[r2SCAN+SOC] hexagonal Sn₃Ga₂Ba (P6/mmm) (remark: doubtful): D(E) averaged from about 0.2 eV below to about 0.2 eV above EF = 0.425 states/eV per atom
[LDA] Ag2AsS3 (Imm2), -1.5% biaxial strain in the (100) plane (remark: doubtful: the average over energy may be far from the value at the Fermi level itself, and can even change the other way): D(E) averaged from about 0.2 eV below to about 0.2 eV above EF = 0.466 states/eV per atom
[r2SCAN+SOC] AgCu2I4 (P-42m), +2.4% biaxial strain in the (001) plane (remark: doubtful: the average over energy may be far from the value at the Fermi level itself, and can even change the other way): D(E) averaged from about 0.2 eV below to about 0.2 eV above EF = 0.708 states/eV per atom
[r2SCAN] InAlTe3 (R32): D(E) averaged from about 0.2 eV below to about 0.2 eV above EF = 0.089 states/eV per atom
[PBEsol+SOC] rhombohedral InB₃As₄ (R3m), at 10 GPa: D(E) averaged from about 0.2 eV below to about 0.2 eV above EF = 0.201 states/eV per atom
[PBEsol] trigonal AlPd₂Mg₆ (P-3m1): D(E) averaged from about 0.2 eV below to about 0.2 eV above EF = 0.278 states/eV per atom, Hill shear modulus = 24.83 GPa, Hill-averaged Young's modulus = 66.01 GPa, c11 = 127.1 GPa, c12 = 49.27 GPa, c13 = 23.12 GPa
[WC] BaLaCu2Sn2 (P-3m1): D(E) averaged from about 0.2 eV below to about 0.2 eV above EF = 0.452 states/eV per atom
[HSE06+D3(BJ)] tetragonal TaF₄ (tantalum(IV) fluoride) (I4/mmm), -2% biaxial strain in the (001) plane: D(E) averaged from about 0.2 eV below to about 0.2 eV above EF = 0.225 states/eV per atom, strain energy per atom = 13.21 meV per atom, mean biaxial stress (tension positive) = -8.360 GPa
[PBEsol] orthorhombic Cu₂WV (Cmmm), on the lattice of VWIr2: D(E) averaged from about 0.2 eV below to about 0.2 eV above EF = 1.104 states/eV per atom, mean Fermi speed = 2.740 10⁵ m/s, free-carrier plasma energy averaged over all directions = 4.961 eV, ⟨ρλ⟩ (orientational average) = 7.216 10⁻¹⁶ Ω m²
[mBEEF] LaAuSb2 (P4/nmm), on the lattice of LaCoSb2: D(E) averaged from about 0.2 eV below to about 0.2 eV above EF = 0.339 states/eV per atom
[HSE06] MnP-type nickel monogermanide, -2% biaxial strain in the (001) plane: D(E) averaged from about 0.2 eV below to about 0.2 eV above EF = 0.207 states/eV per atom, mean biaxial stress (tension positive) = -5.854 GPa
[r2SCAN] monoclinic ScPS₂ (C2/c): D(E) averaged from about 0.2 eV below to about 0.2 eV above EF = 0.396 states/eV per atom
[PBEsol] MAX-phase InZr₂N, +2% biaxial strain in the (11-20) plane, other dimensions held: D(E) averaged from about 0.2 eV below to about 0.2 eV above EF = 0.429 states/eV per atom, strain energy per atom = 13.81 meV per atom, mean biaxial stress (tension positive) = 6.169 GPa
[r2SCAN] cubic AlNiCuMg (F-43m): D(E) averaged from about 0.2 eV below to about 0.2 eV above EF = 0.348 states/eV per atom, mean Fermi speed = 8.851 10⁵ m/s, free-carrier plasma energy averaged over all directions = 7.506 eV, ⟨ρλ⟩ (orientational average) = 7.977 10⁻¹⁶ Ω m²
[LDA (VWN)] CeFeGe3 (I4mm), at 7.5 GPa (remark: doubtful: the average over energy may be far from the value at the Fermi level itself, and can even change the other way): D(E) averaged from about 0.2 eV below to about 0.2 eV above EF = 1.001 states/eV per atom
[rMGGAC] orthorhombic SnInAg (Ima2): D(E) averaged from about 0.2 eV below to about 0.2 eV above EF = 0.382 states/eV per atom
[LDA] tetragonal InTi₃Si₂ (P4/mmm): D(E) averaged from about 0.2 eV below to about 0.2 eV above EF = 0.630 states/eV per atom
[LAK] rhombohedral Mo₃NbHf₂ (R-3m): D(E) averaged from about 0.2 eV below to about 0.2 eV above EF = 0.596 states/eV per atom
[r2SCAN] orthorhombic AuPdRhZr (Pmmm), +1.6% uniaxial strain along [010]: D(E) averaged from about 0.2 eV below to about 0.2 eV above EF = 0.200 states/eV per atom, mean Fermi speed = 3.775 10⁵ m/s, strain energy per atom = 2.391 meV per atom, uniaxial stress (tension positive) = 2.921 GPa
[PBEsol] LaPtSi (I41md), -0.5% biaxial strain in the (001) plane: D(E) averaged from about 0.2 eV below to about 0.2 eV above EF = 0.648 states/eV per atom, strain energy per atom = 0.540 meV per atom, mean biaxial stress (tension positive) = -0.768 GPa
[optB88-vdW] orthorhombic RuW₃ (Immm): D(E) averaged from about 0.2 eV below to about 0.2 eV above EF = 0.842 states/eV per atom, mean Fermi speed = 4.246 10⁵ m/s
[HSE06] orthorhombic GeZr₃C₃Sn (Amm2): D(E) averaged from about 0.2 eV below to about 0.2 eV above EF = 0.292 states/eV per atom
[HSE12s] WSi3C4 (Amm2), -4.5% biaxial strain in the (001) plane, other dimensions held: D(E) averaged from about 0.2 eV below to about 0.2 eV above EF = 0.133 states/eV per atom, strain energy per atom = 82.10 meV per atom, mean biaxial stress (tension positive) = -29.22 GPa
[SCAN+rVV10] Mg2PdAg (P4/mmm): D(E) averaged from about 0.2 eV below to about 0.2 eV above EF = 0.322 states/eV per atom
[HSE06] orthorhombic TiSc₂Se₄ (Cmmm): D(E) averaged from about 0.2 eV below to about 0.2 eV above EF = 0.250 states/eV per atom, spin polarization P close to the Fermi level = 29.29 %, largest local magnetic moment (spin contribution) = 1.018 μ_B
[HSE06] hexagonal AgK₃Te (P6₃/m) (remark: doubtful): D(E) averaged from about 0.2 eV below to about 0.2 eV above EF = 0.325 states/eV per atom
[optB88-vdW] triclinic MoTi₅ (P-1): D(E) averaged from about 0.2 eV below to about 0.2 eV above EF = 1.279 states/eV per atom
[HSE06] trigonal ZnSbAs (P3m1): D(E) averaged from about 0.2 eV below to about 0.2 eV above EF = 0.319 states/eV per atom, mean Fermi speed = 9.548 10⁵ m/s
[r2SCAN] TaCo2In (Fm-3m): D(E) averaged from about 0.2 eV below to about 0.2 eV above EF = 0.211 states/eV per atom, mean Fermi speed = 4.906 10⁵ m/s, spin polarization P close to the Fermi level = 90.09 %, largest local magnetic moment (spin contribution) = 1.190 μ_B
[LDA] tetragonal MoSbBi (I4/mmm), at 4 GPa (remark: doubtful): D(E) averaged from about 0.2 eV below to about 0.2 eV above EF = 0.573 states/eV per atom
[rev-vdW-DF2] tetragonal InZn₂Rh₃ (P4/mmm): D(E) averaged from about 0.2 eV below to about 0.2 eV above EF = 0.412 states/eV per atom
[AM05] tetragonal In₂ZnLa (P4/mmm): D(E) averaged from about 0.2 eV below to about 0.2 eV above EF = 0.427 states/eV per atom, mean Fermi speed = 6.546 10⁵ m/s